Mg₃Rh₃Zn₂B [No. 189] / r2SCAN (remark: metallic, and in good metals electrons carry most of the heat) / bulk-to-shear modulus ratio: 1.96 / speed of longitudinal sound waves: 5.60 km s⁻¹ / vt: 3.08 km s⁻¹ / average sound speed v_avg: 3.44 km s⁻¹ / ΘD: 428 K / minimum lattice thermal conductivity: 1.1 W/(m·K)
Ti₃RhPdIn₃ [No. 174] / r2SCAN (remark: metallic, and in good metals electrons carry most of the heat) / bulk-to-shear modulus ratio: 2.35 / speed of longitudinal sound waves: 4.90 km s⁻¹ / vt: 2.55 km s⁻¹ / average sound speed v_avg: 2.86 km s⁻¹ / ΘD: 325 K / minimum lattice thermal conductivity: 0.81 W/(m·K)
Sm₃CuSnS₇ [No. 173] / r2SCAN / bulk-to-shear modulus ratio: 2.16 / speed of longitudinal sound waves: 4.30 km s⁻¹ / vt: 2.30 km s⁻¹ / average sound speed v_avg: 2.57 km s⁻¹ / ΘD: 272 K / minimum lattice thermal conductivity: 0.63 W/(m·K)
AgZrTiS₄ [No. 44] / r2SCAN / bulk-to-shear modulus ratio: 3.34 / speed of longitudinal sound waves: 5.08 km s⁻¹ / vt: 2.35 km s⁻¹ / average sound speed v_avg: 2.64 km s⁻¹ / ΘD: 286 K / minimum lattice thermal conductivity: 0.72 W/(m·K)
VCr3 [Immm] / r2SCAN (remark: metallic, and in good metals electrons carry most of the heat) / bulk-to-shear modulus ratio: 1.27 / speed of longitudinal sound waves: 5.91 km s⁻¹ / vt: 3.66 km s⁻¹ / average sound speed v_avg: 4.04 km s⁻¹ / ΘD: 513 K / minimum lattice thermal conductivity: 1.3 W/(m·K)
caesium gadolinium sulfate [No. 147] / r2SCAN / bulk-to-shear modulus ratio: 1.04 / speed of longitudinal sound waves: 2.90 km s⁻¹ / vt: 1.88 km s⁻¹ / average sound speed v_avg: 2.06 km s⁻¹ / ΘD: 233 K / minimum lattice thermal conductivity: 0.54 W/(m·K)
CsMnCl₃·2H₂O [No. 54] / r2SCAN+U / bulk-to-shear modulus ratio: 2.18 / speed of longitudinal sound waves: 3.29 km s⁻¹ / vt: 1.75 km s⁻¹ / average sound speed v_avg: 1.96 km s⁻¹ / ΘD: 226 K / minimum lattice thermal conductivity: 0.57 W/(m·K)
Mn₄RhS₈ [No. 12] / r2SCAN / bulk-to-shear modulus ratio: 1.49 / speed of longitudinal sound waves: 5.14 km s⁻¹ / vt: 3.06 km s⁻¹ / average sound speed v_avg: 3.39 km s⁻¹ / ΘD: 388 K / minimum lattice thermal conductivity: 0.93 W/(m·K)
GdAu₃Al₇ [No. 167] / r2SCAN (remark: metallic, and in good metals electrons carry most of the heat) / bulk-to-shear modulus ratio: 1.60 / speed of longitudinal sound waves: 5.12 km s⁻¹ / vt: 2.99 km s⁻¹ / average sound speed v_avg: 3.31 km s⁻¹ / ΘD: 377 K / minimum lattice thermal conductivity: 0.90 W/(m·K)
MgRh₇ [No. 225] / r2SCAN (remark: metallic, and in good metals electrons carry most of the heat) / bulk-to-shear modulus ratio: 1.85 / speed of longitudinal sound waves: 6.11 km s⁻¹ / vt: 3.43 km s⁻¹ / average sound speed v_avg: 3.81 km s⁻¹ / ΘD: 473 K / minimum lattice thermal conductivity: 1.2 W/(m·K)
Ag₂In₈Sn [No. 2] / r2SCAN (remark: metallic, and in good metals electrons carry most of the heat) / bulk-to-shear modulus ratio: 7.60 / speed of longitudinal sound waves: 2.60 km s⁻¹ / vt: 0.87 km s⁻¹ / average sound speed v_avg: 0.99 km s⁻¹ / ΘD: 101 K / minimum lattice thermal conductivity: 0.28 W/(m·K)
Rb₃PtH₅ [No. 127] / r2SCAN / bulk-to-shear modulus ratio: 2.00 / speed of longitudinal sound waves: 2.57 km s⁻¹ / vt: 1.41 km s⁻¹ / average sound speed v_avg: 1.57 km s⁻¹ / ΘD: 173 K / minimum lattice thermal conductivity: 0.41 W/(m·K)